Relaxed structures from a DFT study of Fe on B's site at the As core of the 30° Shockley partial in BAs (F-43m)

They can include metastable forms and reference structures, such as a clean host or a free molecule. Learned potentials proposed many of the starting structures, and made any amorphous part.

The defect in the dipole's cell (As288B287Fe, charge -1, net moment 2 μB), relaxed in r2SCAN:
576
Lattice="18.0959 -16.6167 0.8433 17.1672 16.6167 -0.6945 0 0 13.5337" pbc="T T T"
As 10.568 7.965 -0.265
As 22.324 7.94 -0.15
B 12.538 8.645 -0.168
B 24.265 8.645 -0.219
B 14.582 3.105 -0.064
B 20.448 3.11 -0.05
As 14.532 5.178 -0.117
As 20.403 5.179 -0.095
B 16.487 5.865 -0.094
B 22.341 5.877 -0.141
As 16.467 7.936 -0.105
B 18.421 8.621 -0.1
As 12.551 10.724 -0.144
As 18.424 10.691 -0.074
B 14.525 11.4 -0.081
B 20.374 11.375 -0.096
As 18.514 2.413 -0.025
As 20.39 13.443 -0.034
As 14.569 13.474 -0.009
B 16.54 14.166 0.019
As 10.871 -0.384 0.09
B 12.783 0.334 0.054
B 10.944 -2.459 0.213
B 22.657 -2.408 0.222
As 9.04 -3.213 0.324
As 24.714 -5.853 0.382
B 9.048 -5.261 0.363
As 26.689 -3.017 0.423
As 7.096 -5.925 0.487
B 26.686 -5.129 0.473
B 5.152 -2.477 0.625
B 28.709 -2.375 0.778
B 3.239 0.364 0.896
As 5.062 -0.397 0.961
As 34.755 -0.356 0.997
B 32.845 0.352 1.033
As 3.548 2.441 1.044
B 5.566 3.159 1.149
As 28.854 -0.296 1.16
As 5.596 5.217 1.201
B 29.117 3.183 1.298
As 29.143 5.231 1.322
B 7.593 5.863 1.328
B 25.256 5.914 1.438
As 25.244 7.963 1.441
B 9.573 8.667 1.393
As 9.644 2.379 1.486
As 27.183 2.521 1.486
As 11.571 5.176 1.494
As 23.326 5.195 1.537
As 13.521 7.947 1.541
As 7.924 -0.492 1.618
As 21.438 2.421 1.642
B 11.607 3.095 1.558
B 23.363 3.128 1.58
As 17.474 5.174 1.607
B 13.535 5.868 1.556
B 19.421 5.864 1.597
As 19.4 7.932 1.586
B 15.486 8.63 1.584
B 21.346 8.622 1.554
As 15.495 10.705 1.612
As 21.344 10.684 1.574
B 17.457 11.391 1.63
B 9.803 0.311 1.717
B 15.682 0.341 1.75
B 21.534 0.349 1.725
As 15.58 2.412 1.652
B 17.523 3.104 1.653
As 17.492 13.465 1.699
B 19.444 14.165 1.691
As 13.754 -0.358 1.767
As 19.603 -0.349 1.755
As 25.399 -0.295 1.751
As 15.791 -14.174 1.864
B 17.749 -13.475 1.862
As 17.801 -11.404 1.917
B 19.765 -10.714 1.94
B 15.87 -7.946 1.944
As 15.854 -5.878 1.925
B 17.801 -5.186 1.918
As 11.913 -3.137 1.911
As 17.755 -3.115 1.864
B 13.84 -2.43 1.86
B 19.699 -2.421 1.865
B 13.918 -10.699 1.959
As 13.924 -8.637 1.97
As 19.783 -8.639 1.957
B 21.748 -7.949 2.003
As 10.016 -5.919 2.046
As 21.741 -5.872 1.977
B 11.949 -5.205 1.964
B 23.703 -5.173 2.038
As 23.669 -3.093 1.965
B 8.035 -2.506 2.013
B 25.621 -2.358 2.022
As 25.702 -8.656 2.146
B 10.027 -7.973 2.056
As 27.681 -5.851 2.211
B 6.119 -5.25 2.207
As 6.122 -3.196 2.246
B 27.168 0.569 2.174
B 29.667 -5.191 2.38
As 29.706 -3.112 2.456
B 31.708 -2.441 2.535
B 6.267 0.329 2.547
As 2.323 -0.357 2.563
B 0.421 0.351 2.595
As 31.898 -0.356 2.71
B 30.024 0.347 2.784
As 6.54 2.394 2.83
As 30.082 2.45 2.931
B 28.171 5.927 3.03
B 8.575 3.032 3.096
B 26.211 3.287 3.136
As 8.581 5.141 3.063
As 26.211 5.291 3.127
As 10.557 7.954 3.12
B 10.558 5.856 3.152
B 22.347 5.874 3.241
As 22.325 7.936 3.231
B 12.531 8.639 3.218
B 24.27 8.628 3.163
As 12.545 10.723 3.243
As 12.621 2.403 3.289
As 24.329 2.458 3.275
B 14.575 3.102 3.319
B 20.453 3.107 3.331
As 14.529 5.176 3.266
As 20.407 5.176 3.287
B 16.485 5.864 3.289
As 16.468 7.937 3.279
B 18.423 8.625 3.283
As 18.43 10.697 3.309
B 14.521 11.399 3.308
B 20.383 11.387 3.287
As 20.412 13.461 3.348
B 12.732 0.33 3.428
B 18.613 0.342 3.438
B 24.364 0.368 3.388
As 18.517 2.413 3.356
As 14.562 13.474 3.383
B 16.534 14.166 3.412
As 18.697 -14.175 3.548
B 16.762 -2.423 3.54
As 10.797 -0.381 3.454
As 16.676 -0.351 3.453
As 22.481 -0.337 3.454
B 14.849 -13.466 3.582
B 20.678 -13.474 3.58
As 14.884 -11.398 3.631
As 20.736 -11.401 3.64
B 16.835 -10.709 3.617
As 16.847 -8.638 3.633
B 18.801 -7.948 3.642
As 18.789 -5.877 3.621
B 14.87 -5.188 3.612
B 20.742 -5.186 3.647
As 14.824 -3.119 3.559
As 20.698 -3.114 3.584
B 10.917 -2.45 3.594
B 22.644 -2.407 3.609
B 22.711 -10.706 3.714
As 11.004 -8.641 3.731
As 22.734 -8.631 3.72
B 12.947 -7.947 3.67
As 12.93 -5.885 3.65
B 9.034 -5.234 3.748
As 9.005 -3.172 3.71
B 24.712 -7.949 3.804
As 24.716 -5.853 3.766
As 26.703 -3.031 3.801
As 7.094 -5.931 3.868
B 26.691 -5.136 3.855
B 5.195 -2.471 3.997
B 27.228 0.565 3.999
B 28.735 -2.391 4.141
As 5.303 -0.385 4.2
B 3.379 0.342 4.244
As 34.725 -0.356 4.417
As 28.983 -0.319 4.423
As 3.555 2.429 4.419
B 32.811 0.351 4.454
B 5.557 3.11 4.508
B 29.136 3.19 4.645
As 5.6 5.191 4.568
As 27.215 2.513 4.716
As 29.15 5.234 4.689
B 7.587 5.854 4.712
B 25.254 5.915 4.85
As 25.243 7.962 4.844
B 9.569 8.663 4.779
As 9.63 2.366 4.871
B 11.599 3.086 4.939
As 11.564 5.167 4.877
As 23.323 5.196 4.929
B 13.531 5.863 4.939
As 13.52 7.941 4.923
B 21.346 8.619 4.936
As 25.525 -0.28 5.011
As 15.577 2.411 5.031
As 21.434 2.421 5.033
B 17.522 3.102 5.034
B 23.357 3.13 4.97
As 17.474 5.173 4.989
B 19.42 5.863 4.978
As 19.399 7.931 4.968
B 15.486 8.627 4.967
As 15.498 10.701 4.994
As 21.343 10.681 4.958
B 17.462 11.39 5.012
As 13.735 -0.36 5.139
B 9.819 0.313 5.133
B 15.673 0.34 5.124
B 21.518 0.348 5.131
As 17.503 13.463 5.079
B 19.462 14.16 5.071
As 17.755 -3.116 5.246
B 13.833 -2.431 5.239
As 19.596 -0.35 5.152
As 15.783 -14.174 5.258
B 17.745 -13.473 5.255
As 17.798 -11.402 5.305
B 13.922 -10.697 5.336
B 19.762 -10.711 5.329
As 13.926 -8.636 5.349
As 19.783 -8.636 5.343
B 15.872 -7.946 5.325
As 15.855 -5.879 5.305
B 11.945 -5.205 5.345
B 17.801 -5.187 5.301
As 11.903 -3.137 5.288
As 23.682 -3.081 5.343
B 19.697 -2.422 5.25
B 10.024 -7.971 5.438
B 21.748 -7.942 5.391
As 10.011 -5.916 5.425
As 21.743 -5.865 5.363
B 23.71 -5.165 5.42
B 25.646 -2.344 5.386
As 25.699 -8.662 5.53
B 8.048 -2.552 5.46
As 27.676 -5.853 5.598
B 6.12 -5.258 5.592
As 6.123 -3.208 5.641
As 8.056 -0.552 5.568
B 29.659 -5.187 5.769
As 29.692 -3.103 5.851
B 31.688 -2.434 5.927
As 2.4 -0.363 5.913
B 6.297 0.329 5.939
B 0.486 0.348 5.951
As 31.796 -0.342 6.127
B 29.85 0.383 6.207
As 6.544 2.391 6.208
As 30.032 2.465 6.321
As 8.581 5.136 6.449
B 28.181 5.901 6.405
B 8.576 3.027 6.483
B 26.271 3.114 6.508
As 26.246 5.196 6.502
B 10.557 5.851 6.535
As 10.557 7.949 6.503
B 24.264 8.634 6.545
As 14.529 5.174 6.649
B 22.341 5.874 6.625
As 22.322 7.936 6.615
B 12.531 8.635 6.599
As 12.547 10.718 6.622
B 24.513 0.38 6.737
As 12.623 2.399 6.673
As 18.514 2.412 6.738
As 24.35 2.44 6.651
B 14.577 3.101 6.701
B 20.448 3.109 6.715
As 20.402 5.177 6.67
B 16.486 5.863 6.672
As 16.467 7.935 6.662
B 18.423 8.622 6.667
As 18.429 10.694 6.693
B 14.524 11.397 6.686
B 20.383 11.38 6.672
As 20.411 13.452 6.735
As 16.677 -0.353 6.827
As 22.56 -0.338 6.816
B 12.761 0.328 6.824
B 18.602 0.341 6.817
As 14.57 13.472 6.757
B 16.543 14.165 6.786
As 18.713 -14.178 6.927
As 14.827 -3.124 6.935
B 16.763 -2.425 6.919
As 10.829 -0.393 6.874
B 14.827 -13.471 6.971
B 20.689 -13.483 6.961
As 14.875 -11.4 7.016
As 20.741 -11.409 7.02
B 16.83 -10.71 7.003
As 16.845 -8.638 7.017
B 12.948 -7.958 7.049
B 18.801 -7.948 7.027
As 12.932 -5.894 7.027
As 18.789 -5.875 7.005
B 14.871 -5.193 6.992
B 20.745 -5.181 7.031
As 20.703 -3.108 6.966
B 10.927 -2.465 6.985
B 22.657 -2.407 6.989
B 22.718 -10.728 7.09
As 11.007 -8.664 7.105
As 22.738 -8.642 7.099
B 9.043 -5.27 7.146
As 9.026 -3.224 7.131
B 24.711 -7.953 7.188
As 24.713 -5.854 7.15
B 26.684 -5.13 7.241
As 26.688 -3.018 7.19
As 7.094 -5.94 7.254
B 5.194 -2.484 7.381
B 28.707 -2.375 7.546
As 5.283 -0.394 7.572
B 3.379 0.336 7.628
As 34.768 -0.358 7.765
B 32.853 0.352 7.802
As 3.559 2.422 7.806
As 28.85 -0.296 7.929
B 5.564 3.097 7.899
As 5.604 5.18 7.953
B 29.115 3.184 8.064
As 29.142 5.232 8.085
B 7.588 5.849 8.098
B 25.255 5.907 8.204
As 25.246 7.953 8.205
B 9.57 8.661 8.16
As 9.632 2.349 8.263
As 27.182 2.521 8.253
B 11.603 3.08 8.322
B 23.362 3.126 8.346
As 11.565 5.163 8.261
As 23.325 5.191 8.303
B 13.531 5.862 8.322
As 13.519 7.942 8.307
B 15.485 8.627 8.35
B 21.344 8.613 8.321
As 21.342 10.672 8.344
As 15.585 2.412 8.413
As 21.437 2.42 8.408
B 17.527 3.104 8.417
As 17.475 5.173 8.372
B 19.421 5.862 8.362
As 19.399 7.928 8.353
As 15.496 10.703 8.378
B 17.459 11.39 8.396
As 13.791 -0.363 8.511
As 19.602 -0.349 8.518
As 25.398 -0.295 8.518
B 15.706 0.34 8.5
B 21.534 0.348 8.49
As 17.498 13.465 8.462
B 19.456 14.155 8.455
As 15.794 -14.174 8.633
B 17.755 -13.477 8.633
As 17.755 -3.115 8.627
B 13.853 -2.436 8.618
B 19.699 -2.421 8.631
B 9.845 0.291 8.565
As 17.803 -11.405 8.686
B 13.918 -10.699 8.724
B 19.767 -10.718 8.712
As 13.924 -8.638 8.734
As 19.784 -8.642 8.726
B 15.87 -7.946 8.709
As 15.854 -5.878 8.689
As 21.741 -5.873 8.746
B 11.957 -5.222 8.724
B 17.8 -5.185 8.684
As 11.929 -3.153 8.668
As 23.668 -3.093 8.732
B 10.036 -8.004 8.811
B 21.748 -7.952 8.772
As 10.034 -5.966 8.799
B 23.702 -5.173 8.806
B 25.62 -2.357 8.789
As 25.699 -8.665 8.913
B 8.062 -2.61 8.863
B 27.166 0.569 8.942
As 27.68 -5.855 8.977
B 6.121 -5.278 8.973
As 6.125 -3.237 9.019
B 29.665 -5.194 9.146
As 29.705 -3.114 9.222
As 8.081 -0.596 9.17
B 31.708 -2.441 9.3
As 2.403 -0.37 9.307
B 0.476 0.343 9.34
B 6.256 0.289 9.285
As 31.898 -0.356 9.474
B 30.023 0.349 9.549
As 6.545 2.36 9.603
As 30.082 2.452 9.697
As 8.582 5.13 9.834
B 28.172 5.92 9.797
B 8.583 3.017 9.872
B 26.209 3.286 9.904
As 26.21 5.289 9.895
B 10.559 5.852 9.919
As 10.557 7.95 9.886
B 24.27 8.614 9.931
As 24.327 2.457 10.043
As 14.534 5.178 10.032
B 22.346 5.869 10.009
As 16.468 7.935 10.045
As 22.325 7.929 9.999
B 12.531 8.637 9.984
B 18.421 8.62 10.049
As 12.545 10.722 10.008
As 12.642 2.404 10.053
As 18.518 2.412 10.123
B 14.588 3.107 10.083
B 20.453 3.106 10.098
As 20.406 5.174 10.054
B 16.488 5.865 10.055
As 18.426 10.689 10.076
B 14.521 11.398 10.073
B 20.375 11.372 10.055
As 20.402 13.437 10.115
As 14.563 13.474 10.147
As 10.973 -0.387 10.218
As 16.685 -0.352 10.217
As 22.477 -0.337 10.222
B 12.849 0.334 10.182
B 18.618 0.341 10.203
B 24.361 0.368 10.156
B 16.536 14.165 10.173
As 18.713 -14.182 10.314
B 14.849 -13.465 10.349
As 14.833 -3.122 10.324
B 16.767 -2.424 10.305
B 20.697 -13.494 10.354
As 14.883 -11.397 10.398
As 20.744 -11.416 10.407
B 16.834 -10.708 10.384
As 16.846 -8.638 10.4
B 12.95 -7.953 10.436
B 18.801 -7.948 10.409
As 12.936 -5.892 10.417
As 18.787 -5.876 10.388
B 14.874 -5.191 10.378
B 20.741 -5.186 10.414
As 20.696 -3.114 10.351
B 10.96 -2.481 10.358
B 22.642 -2.407 10.376
B 22.721 -10.733 10.475
As 11.009 -8.653 10.497
As 22.739 -8.646 10.482
As 24.715 -5.856 10.532
B 9.071 -5.342 10.51
As 9.077 -3.33 10.474
B 24.712 -7.953 10.57
As 7.101 -5.953 10.637
B 26.691 -5.137 10.621
As 26.703 -3.032 10.567
B 5.174 -2.513 10.732
B 27.227 0.565 10.766
B 28.735 -2.391 10.907
As 5.304 -0.46 10.968
B 3.405 0.32 11.031
As 34.743 -0.358 11.164
As 28.983 -0.319 11.188
B 32.823 0.35 11.207
As 3.578 2.409 11.201
B 5.581 3.081 11.301
As 5.611 5.175 11.34
B 29.135 3.191 11.413
As 27.214 2.513 11.484
As 29.149 5.235 11.46
B 7.595 5.856 11.48
B 9.571 8.665 11.544
As 9.662 2.361 11.645
As 11.575 5.175 11.643
B 25.254 5.913 11.62
As 25.245 7.958 11.616
As 8.264 -0.624 11.671
B 11.618 3.095 11.703
B 23.357 3.129 11.739
As 23.323 5.194 11.697
B 13.538 5.868 11.704
B 19.422 5.864 11.745
As 13.523 7.945 11.69
As 19.4 7.931 11.736
B 15.487 8.628 11.733
B 21.348 8.62 11.704
As 21.347 10.683 11.725
As 25.523 -0.28 11.778
As 15.585 2.413 11.8
As 21.433 2.42 11.801
B 17.527 3.105 11.802
As 17.476 5.175 11.756
As 15.497 10.701 11.76
B 17.458 11.387 11.778
As 17.496 13.461 11.844
B 19.449 14.154 11.836
As 13.781 -0.36 11.916
As 19.593 -0.35 11.923
B 10.012 0.302 11.867
B 15.701 0.341 11.898
B 21.516 0.348 11.9
As 15.787 -14.175 12.021
B 17.749 -13.477 12.017
As 17.754 -3.115 12.015
B 13.852 -2.434 12.008
B 19.696 -2.421 12.018
As 17.8 -11.405 12.069
B 13.922 -10.696 12.104
B 19.765 -10.715 12.092
As 13.926 -8.636 12.119
As 19.784 -8.639 12.107
B 15.871 -7.945 12.093
As 15.854 -5.878 12.075
As 21.744 -5.868 12.126
B 11.956 -5.217 12.115
B 17.8 -5.186 12.069
As 11.928 -3.148 12.061
As 23.681 -3.082 12.109
B 8.119 -2.614 12.142
B 10.034 -7.995 12.214
B 21.75 -7.948 12.153
As 10.03 -5.954 12.203
B 23.71 -5.166 12.186
B 25.646 -2.345 12.152
As 25.7 -8.661 12.294
As 27.677 -5.851 12.363
B 6.127 -5.249 12.359
As 6.14 -3.189 12.389
B 29.66 -5.186 12.535
As 29.694 -3.102 12.617
B 31.69 -2.434 12.692
As 2.374 -0.366 12.678
B 0.47 0.346 12.709
As 31.802 -0.342 12.886
Fe 6.633 0.143 12.982
B 29.854 0.383 12.97
As 6.609 2.481 13.058
As 30.032 2.464 13.087
As 8.612 5.171 13.213
B 28.18 5.903 13.182
B 8.622 3.086 13.258
B 26.271 3.115 13.277
As 26.246 5.197 13.272
B 10.576 5.879 13.301
As 12.632 2.406 13.442
As 24.35 2.44 13.419
B 24.512 0.38 13.505
As 16.675 -0.352 13.609
As 22.56 -0.338 13.584
B 18.601 0.341 13.593
As 18.711 -14.18 13.692
B 14.827 -13.472 13.735
B 20.688 -13.484 13.726
As 14.828 -3.122 13.712
As 20.703 -3.109 13.733
B 16.763 -2.424 13.692
As 14.875 -11.4 13.782
As 20.742 -11.409 13.784
B 16.83 -10.711 13.768
As 16.845 -8.638 13.783
B 12.947 -7.956 13.822
B 18.801 -7.948 13.792
As 12.932 -5.892 13.804
As 18.789 -5.875 13.772
B 14.871 -5.191 13.764
B 20.745 -5.183 13.796
B 22.719 -10.726 13.855
As 11.007 -8.661 13.887
As 22.738 -8.642 13.862
B 24.712 -7.951 13.953
